| formula | symmetry | system | theory | remark | result |
|---|---|---|---|---|---|
| Pt5SSe8Te | P3m1 | +1% biaxial strain in the (0001) plane | rev-vdW-DF2 | - | calculated electronic band gap 0.00 eV |
| MgMn7S4Se4 | P3m1 | - | PBEsol | not the ground state | net magnetization 2.17 μ_B/atom |